| compound | space group | functional | density of states within about 0.4 eV of the Fermi level [states/eV per atom] |
|---|---|---|---|
| Nb<sub>3</sub>Pd | Cmmm, no. 65 | HSE12 | 0.622 |